crystal & symmetry & system & method & remark & result \\
\hline
hexagonal Cr$_{2}$P$_{3}$W & P-6m2, no. 187 & (11-20)-oriented surface, 7.8 Å thick layer & DFT (r2SCAN) & doubtful & density of states within about 0.2 eV of the Fermi energy 1.001 states/eV per atom \\
L11 CoPt & R-3m, no. 166 & (11-20)-oriented surface, 5.3 Å thick layer & DFT (PBEsol) & - & density of states within about 0.2 eV of the Fermi energy 1.297 states/eV per atom; degree of spin polarisation around E$_{F}$ -71.93 %; maximum spin magnetic moment on a single atom 1.999 μ_B \\